First-principles data

Q: What does r²SCAN+rVV10 give for the reaction B-O + HF → B-F + H-O of one molecule with one B-O bond in borophosphosilicate glass with three B and two P to 14 Si (modelled as Si28B6P4O75) (at one 1.35 Å bond picked as typical, with the attacked B bonded to 3 O, and the leaving O to 1 B and 1 Si at an angle of 142° to the bond) (remark: this method missed its lab check on reaction energies; the glass is a bond-switching model)?
A: The ΔEr with respect to the isolated gas molecule and the empty glass host (exothermic if < 0) is -0.42 eV.

Task: estimate the rev-vdW-DF2 result for Si-terminated TaSi₂(101̄2) with one Si atom in the surface plane replaced by In (remark: this method missed its lab check on pure metals).
Answer: E_subst for In replacing Si, with μ(In) = E(InH₃, gas) − (3/2)E(H₂, gas) and μ(Si) = E(solid Si) per atom -1.63 eV and impurity segregation energy, E(this site) − E(same site type 4.2 Å deep) -1.49 eV

Q: What does r2SCAN give for STHs (O-O peroxide defect, q = +2) in a-In-Ga-O (In/Ga = 1/1) (within a few Å of an O site at EV, initial d(O–In) = 2.04, 2.10, 2.11 Å) (remark: a learned potential made the glass; not checked against measurements, and a related check on crystals missed; a single hole may be bound too weakly; one site in one model)?
A: The effective correlation energy U is 0.00 eV.

Q: What does HSE06 give for an interstitial H atom adjacent to a C dopant on a N site in AlN (aluminium nitride) (charge +1, spin 1/2, about Cs symmetry, nucleus: N with 4 Al at 1.87 to 1.90 Å, 3.03 Å from the atom with the most spin, mean of 2 alike)?
A: The smallest-magnitude principal value of the ¹⁴N hyperfine tensor is 0.94 MHz, the intermediate-magnitude principal value of the ¹⁴N hyperfine tensor is 0.99 MHz, the ¹⁴N HFC tensor principal value of greatest magnitude is 9.75 MHz and the core-polarization correction to the ¹⁴N Fermi-contact hyperfine coupling is -2.81 MHz.

Task: estimate the r2SCAN result for the Σ3 (110)/(114)[1-10] asymmetric tilt grain boundary in rock-salt TaC (remark: not checked against measurements).
Answer: GB energy 1.518 J m-2 and excess volume per area, ΔV/A 0.10 angstrom

Q: What does rev-vdW-DF2//r²SCAN+rVV10 give for SiMe3Cl adsorbed on Si(111), with one Cl on each top Si atom (undissociated, 0.87 molecules/nm²) (remark: not checked against measurements)?
A: The adsorption energy E_ads (negative = exothermic) is -0.30 eV.

Q: What does harmonic transition-state theory on RPBE//rev-vdW-DF2 give for the bond scission of adsorbed CH₃C(CH₂)CH₃ that gives CH₃C(CH₂)CH₂* and H* on ruthenium (0001)?
A: The 200 °C forward rate constant, log10(k/s⁻¹) is 7.4, the 300 °C forward rate constant, log10(k/s⁻¹) is 8.4, the 400 °C forward rate constant, log10(k/s⁻¹) is 9.1, the log10(k_rev/s⁻¹) at 300 °C, per site at unit coverages is 5.2 and the base-10 logarithm of the reactive sticking coefficient at 300 °C is -7.8.

Q: What does r2SCAN give for a Sr dopant on a Hf site in m-hafnium(IV) oxide (M_tot = 1 μ_B at q = -1, M_tot = 0 μ_B at q = -2) (remark: one charge is never the lowest (negative U); such energies were too low in their lab check)?
A: The classical (Franck-Condon) emission energy for radiative electron capture at charge -1 is 2.74 eV.